Simulation summary

α-cristobalite SiO2(101) with a single-silanol density of 4.9 nm⁻², band of the bend of OH bonded to Si (the lower in wavenumber of 2 such; one mode per cell) at the reacting site before the step O-Ru(EtCp)* + N2H4 → O-Ru(NHNH2)* + EtCpH (earlier: Ru(EtCp)(dmpd) binds at O-H and loses dmpd as Hdmpd; dmpd = 2,4-dimethylpentadienyl), 1.6 nm² cell by DFT (PBEsol) (remark: not checked against measurements; another conformer than in r2SCAN+rVV10; rough, from few k-points) → infrared intensity (per cell, summed over both in-plane directions) 110 km/mol
otherwise clean Si0.5Ge0.5(001)-2×1 with its in-plane lattice constant fixed to that of Si (strain −2.0%), reaction CH3* → CH2* + H* (decomposition of an adsorbed fragment; the group's H moves to a surface Si atom that is two bonds from its site) at the two atoms of one dimer (Si-CH3 and Si-H), 2.36 nm² cell by r2SCAN+rVV10 (remark: one random arrangement of the alloy; the reference surface relaxed to a lower form) → length of the new H-Si bond in the product 1.50 Å
orthorhombic TiSi in Pnma, W_Si by DFT (r2SCAN) (remark: not checked against measurements) → solution energy (against bulk W and bulk Si) 3.34 eV
ZnF2(110) plus one ZnF2 unit, ligand transfer F* + SiHCl(CH3)2 → Cl* + SiHF(CH3)2, which hands Cl to the added Zn atom (originally bonded to 5 F), 1.65 nm² cell by HSE06-D3(BJ)//r2SCAN+rVV10 (remark: r2SCAN+rVV10 missed its lab check on barriers) → activation barrier (from the adsorbed state) 0.53 eV, transition-state energy (relative to the separated reactants) -0.52 eV, reverse barrier (from the adsorbed products) 1.02 eV
γ-InSe (R3m) with 6.25 % of the In atoms substituted by Cd, i.e. 1.1×10²¹ Cd per cm³, bulk layered crystal, periodic array of neutral dopants, site beside 3 Se and 1 In (in its layer's lower half, along z), at the undoped r2SCAN+rVV10 lattice, site symmetry 3m, no spin-orbit coupling by LAK on r2SCAN+rVV10 geometries (remark: not checked against measurements; another form is close in energy, and other methods may prefer it) → shift of the valence band edge on doping (aligned at the host's cores) 0.157 eV, spectral weight kept by the valence band edge 93 %, share of the valence band edge on Cd 2.7 %, spin splitting of the valence band edge (minority minus majority) 0.150 eV, shift of the conduction band edge on doping (aligned at the host's cores) 0.091 eV, spectral weight kept by the conduction band edge 95 %
lead at the coincidence-lattice interface of copper (111) with the (0001) face of β-phase Si3N4, substituting on the most compressed Cu site, one solute atom per 0.50 nm², matched at 9:1 surface cells, rotated by 0°, Si3N4 strained by -0.3% and -0.3% by DFT (r2SCAN) (remark: not checked against measurements; an idealized interface, with no sites tried inside the Si3N4) → segregation energy from a substitutional site in bulk Cu (negative if bound) 0.09 eV
4H-SiC in P63mc, nearest-neighbor Vac_Si–F_C pair, 4H polytype, charge -3, on the Si site with 4 C at 1.88 to 1.89 Å and the C site with 4 Si at 1.88 to 1.90 Å, atom: F with 1 Si at 1.62 Å, part of the defect by PBEsol ΔSCF on r2SCAN geometries (remark: such values missed their lab check, which had only other elements) → core-level F 1s binding-energy shift (relative to F on C's site at charge +1) -3.19 eV
reaction Rh(cod)(Cp)* → Rh(cyclo[CCHCHCHCH])(cod)* + H* on Rh(211) precovered with 7.9 O per nm², 1.78 nm² cell, cod: 1,5-cyclooctadiene by RPBE//rev-vdW-DF2 (remark: the surface itself rearranges; the layer rearranges into a higher form than its reference, and a lower one may exist; an adsorbate's ring lies on the surface, and has nearly left its metal; the reactant is unbound in this method, so this means little) → activation barrier from the adsorbed reactant 0.74 eV
amorphous In-Ga-Zn oxide (In:Ga:Zn = 2:3:1), O atom (bonded to 2 In, 1 Ga and 1 Zn at 2.02 to 2.21 Å), defect-free, quenched sample 3 by DFT (r2SCAN) (remark: such values missed their lab check; a learned potential made the glass) → quadrupole coupling C_Q of ¹⁷O -2.09 MHz, field-gradient asymmetry η 0.26
ordered inverse spinel SnZn2O4 in P4122, C_Sn, with the pure elements as reservoirs by r2SCAN with HSE06 band edges (remark: not checked against measurements) → formation energy with Fermi level in mid gap 3.65 eV, most stable charge with Fermi level in mid gap 0.00 e
reaction CuCl* + H* → Cu* + HCl* on Al-terminated θ-CuAl2(001) precovered with 19.2 H per nm², 1.46 nm² cell by rev-vdW-DF2 (remark: this method missed its lab check on clean surfaces' barriers; the surface itself rearranges; the layer rearranges into a higher form than its reference, and a lower one may exist; the clean surface's value is doubtful) → energy of the transition state less that on the clean surface, both relative to the gas 0.32 eV
AlN, nearest-neighbor Zr_Al–Ti_Al pair, charge -1, spin 1/2, about Cs symmetry, nucleus: Zr with 5 N at 2.09 to 2.59 Å, part of the defect and with the most spin by DD-PBE0 on HSE06 geometries (remark: hardly checked against measurements for such a metal; the ground state is unsure; much of the isotropic part may be the PAW potential's error; the isotropic part is numerically unsure by about 3 MHz; the orbital term is left out, and may be large; the isotropic part lacks core polarization) → isotropic ⁹¹Zr hyperfine coupling a 39.3 MHz